[rev-vdW-DF2] N in place of one Al atom in the top plane of the Al-terminated NiAl(100) surface, N relaxes off the site (remark: this method missed its lab check on pure metals; metastable, as the impurity lies over 1 eV lower away from the site; reference state: run without spin, though it may be magnetic): energy of segregation from the corresponding site 5.7 Å deep to this site (negative if favorable) = -1.69 eV
[r²SCAN+rVV10 on rescaled rev-vdW-DF2 geometries] Co/Si-terminated CoSi(100) with one Si atom 3.0 Å below the surface replaced by Ag (remark: the same calculation in rev-vdW-DF2 missed its lab check on pure metals; the slab may have a lower magnetic state): energy of segregation from the corresponding site 4.4 Å deep to this site (negative if favorable) = -0.03 eV